Calculated properties

Crystal  Symmetry  System  Theory  Result
ZnGaAlO4  Imma  +1.5% biaxial strain in the (100) plane  r2SCAN meta-GGA  energy relative to the unstrained structure 5.570 meV atom⁻¹; mean in-plane normal stress in the tension-positive convention 6.028 GPa
SnAgNaCdSe₄  C2, #5  under an applied pressure of 2 GPa  r2SCAN meta-GGA  effective mass of electrons 0.19 m0